First-principles data

MgZn$_{4}$Se$_{2}$Te$_{3}$ (I-4m2, no. 119), uniaxial strain ∥ [001]: +1.2%
functional: hybrid DFT (HSE06)
volume: 27.4 A^3/atom

TeSe$_{2}$ (C2, no. 5), uniaxial strain ∥ [010]: -1.6%
functional: r2SCAN+D3(BJ)
volume: 28.8 A^3/atom